Computed values

- Ga4Al12SiN15 (R3m): PBE+D3(BJ) theoretical largest eigenvalue gap in the neighborhood of the Fermi level 1.239 eV, theoretical E_LUMO − E_HOMO 0.000 eV